Q: What does r2SCAN meta-GGA give for tetragonal ScZr2Cu in I4/mmm, #139?
A: The DOS at the Fermi level is 0.99 per eV per atom.

Task: estimate the r2SCAN meta-GGA result for CuMg2IrO6 in P1.
Answer: magnetic moment 0.00 Bohr magnetons per atom